Si vacancy with added H near the interface of SiO2 on the polar faces of 4H-SiC, 3.2 Å into the 4H-SiC from interface 1, the Si face, (0001), of 4H-SiC against SiO2 by HSE06 (remark: one site in one model; not checked against measurements) => binding energy (positive if bound) relative to interstitial H 7.0 Å into the 4H-SiC (Fermi level at the CBM of 4H-SiC) 3.18 eV